{"compound": "hexagonal NbSe4V", "space_group": "P-6m2, #187", "system": "+1.6% isotropic strain within the (0001) plane", "method": "vdW-DF-cx", "net spin moment [Bohr magnetons per atom]": 0.14}
{"compound": "hexagonal FeGe3Lu2", "space_group": "P6_3/mmc, #194", "method": "GGA-PBE", "net spin moment [Bohr magnetons per atom]": 0.24}
{"compound": "hexagonal sodium nickel oxide", "space_group": "P6_3/mmc, #194", "method": "GGA-PBE", "net spin moment [Bohr magnetons per atom]": 0.00}
{"compound": "monoclinic S2Se2TiV", "space_group": "P2/m, #10", "method": "PBE+D3(BJ)", "net spin moment [Bohr magnetons per atom]": 0.09}
{"compound": "rhombohedral CrFe3O6", "space_group": "R3, #146", "method": "GGA-PBEsol", "net spin moment [Bohr magnetons per atom]": 0.19}
{"compound": "tetragonal MnZn3", "space_group": "P4/mmm, #123", "system": "(001) in-plane biaxial strain of +1.6%, no out-of-plane cell relaxation", "method": "GGA-PBE", "net spin moment [Bohr magnetons per atom]": 0.00}
{"compound": "monoclinic Hf2O8TiW", "space_group": "Pm, #6", "system": "-1.6% isotropic strain within the (001) plane", "method": "revPBE", "net spin moment [Bohr magnetons per atom]": 0.07}
{"compound": "hexagonal AuNdPb", "space_group": "P6_3mc, #186", "method": "WC", "net spin moment [Bohr magnetons per atom]": 1.09}
{"compound": "tetragonal FeLa2O6V", "space_group": "P4/mmm, #123", "method": "GGA-PBE", "net spin moment [Bohr magnetons per atom]": 0.47}
{"compound": "monoclinic Cr2F2Na2O3", "space_group": "C2/m, #12", "method": "r2SCAN meta-GGA", "net spin moment [Bohr magnetons per atom]": 0.67}
{"compound": "tetragonal BaMnSb2", "space_group": "I4/mmm, #139", "system": "sheared by +1.8% between the [110] and [001] axes", "method": "GGA-PBE", "remark": "not the ground state", "net spin moment [Bohr magnetons per atom]": 1.03}
{"compound": "nickel(II) chloride", "system": "2D slab, -1.2% in-plane biaxial strain", "method": "GGA-PBEsol", "net spin moment [Bohr magnetons per atom]": 0.67}